Calculated properties

Within hybrid DFT (HSE06), LaBiScAlO$_6$ in R3 is found to have a CBM effective mass of 0.45 m_0.